Task: estimate the DFT-r2SCAN result for NbYSr2O6 in C2/m.
Answer: zz component of the Nb electric-field-gradient tensor in its principal axis system -1.45 ×10²¹ V/m², Nb-site field-gradient asymmetry parameter 0.82, magnitude of e²qQ/h at the Nb site 11.2 MHz and highest ν_NQR(Nb) 1.77 MHz

Task: estimate the r²SCAN+U result for LiMn2(PO4)2·2H2O in P1.
Answer: zz component of the Li electric-field-gradient tensor in its principal axis system -0.138 ×10²¹ V/m², Li-site field-gradient asymmetry parameter 0.56, magnitude of e²qQ/h at the Li site 0.133 MHz and highest ν_NQR(Li) 0.070 MHz

Q: What does r²SCAN+rVV10 give for C22H30N12NiO8 in P-1?
A: The zz component of the Ni electric-field-gradient tensor in its principal axis system is 5.53 ×10²¹ V/m², the Ni-site field-gradient asymmetry parameter is 0.18, the magnitude of e²qQ/h at the Ni site is 21.6 MHz and the highest ν_NQR(Ni) is 10.9 MHz.

Q: What does DFT-r2SCAN give for Ca2MnGa3 in P63/mmc?
A: The zz component of the Ca electric-field-gradient tensor in its principal axis system is 1.54 ×10²¹ V/m², the Ca-site field-gradient asymmetry parameter is 0.11, the magnitude of e²qQ/h at the Ca site is 1.52 MHz, the highest ν_NQR(Ca) is 0.326 MHz, the zz component of the Mn electric-field-gradient tensor in its principal axis system is -1.72 ×10²¹ V/m² and the Mn-site field-gradient asymmetry parameter is 0.03.

Q: What does DFT-r2SCAN give for Lu2Si2O7 in P21/c?
A: The zz component of the Lu electric-field-gradient tensor in its principal axis system is 20.0 ×10²¹ V/m², the Lu-site field-gradient asymmetry parameter is 0.48, the magnitude of e²qQ/h at the Lu site is 1684 MHz, the highest ν_NQR(Lu) is 352 MHz, the zz component of the Si electric-field-gradient tensor in its principal axis system is 1.81 ×10²¹ V/m² and the Si-site field-gradient asymmetry parameter is 0.65.

Task: estimate the DFT-r2SCAN result for InZrHfC in P-3m1.
Answer: zz component of the Hf electric-field-gradient tensor in its principal axis system 10.9 ×10²¹ V/m², Hf-site field-gradient asymmetry parameter 0.00, magnitude of e²qQ/h at the Hf site 885 MHz, highest ν_NQR(Hf) 190 MHz, zz component of the Zr electric-field-gradient tensor in its principal axis system 4.89 ×10²¹ V/m² and Zr-site field-gradient asymmetry parameter 0.00

Q: What does r²SCAN+rVV10 give for YInBi in I4/mmm?
A: The zz component of the Bi electric-field-gradient tensor in its principal axis system is 19.7 ×10²¹ V/m², the Bi-site field-gradient asymmetry parameter is 0.00, the magnitude of e²qQ/h at the Bi site is 201 MHz and the highest ν_NQR(Bi) is 33.4 MHz.

Task: estimate the DFT-r2SCAN result for RuY3Si2 in Pnma.
Answer: zz component of the Ru electric-field-gradient tensor in its principal axis system 13.4 ×10²¹ V/m², Ru-site field-gradient asymmetry parameter 0.08, magnitude of e²qQ/h at the Ru site 149 MHz and highest ν_NQR(Ru) 44.7 MHz

Task: estimate the r²SCAN+rVV10 result for TlRbCs2Cl4 in P2/m.
Answer: zz component of the Rb electric-field-gradient tensor in its principal axis system 1.78 ×10²¹ V/m², Rb-site field-gradient asymmetry parameter 0.23, magnitude of e²qQ/h at the Rb site 5.73 MHz, highest ν_NQR(Rb) 2.89 MHz, zz component of the Tl electric-field-gradient tensor in its principal axis system 2.10 ×10²¹ V/m² and Tl-site field-gradient asymmetry parameter 0.09

Q: What does DFT-r2SCAN give for CuPd5 in C2/m?
A: The zz component of the Cu electric-field-gradient tensor in its principal axis system is -0.44 ×10²¹ V/m², the Cu-site field-gradient asymmetry parameter is 0.01, the magnitude of e²qQ/h at the Cu site is 2.34 MHz and the highest ν_NQR(Cu) is 1.17 MHz.

Task: estimate the DFT-r2SCAN result for VAgSrO4 in P21/m.
Answer: zz component of the Ag electric-field-gradient tensor in its principal axis system -4.92 ×10²¹ V/m², Ag-site field-gradient asymmetry parameter 0.00, zz component of the Sr electric-field-gradient tensor in its principal axis system -8.01 ×10²¹ V/m², Sr-site field-gradient asymmetry parameter 0.69, magnitude of e²qQ/h at the Sr site 59.1 MHz and highest ν_NQR(Sr) 9.46 MHz

Q: What does r²SCAN+U give for Tl2Mn(H2P2O7)2·2H2O in P-1?
A: The zz component of the Tl electric-field-gradient tensor in its principal axis system is -6.68 ×10²¹ V/m², the Tl-site field-gradient asymmetry parameter is 0.32, the zz component of the Mn electric-field-gradient tensor in its principal axis system is 1.16 ×10²¹ V/m², the Mn-site field-gradient asymmetry parameter is 0.37, the magnitude of e²qQ/h at the Mn site is 9.24 MHz and the highest ν_NQR(Mn) is 2.70 MHz.